Simulation summary

Formula & Space group & Method & Minimum optical phonon frequency ω$_{min}$ at the Γ point (imaginary modes negative) [cm^-1] & ⟨ε$_∞$⟩ & Long-wavelength index of refraction (isotropic average) \\
\hline
CaTlSbBr$_2$Cl$_4$ & C2, #5 & r2SCAN & 22.79 & 3.522 & 1.877 \\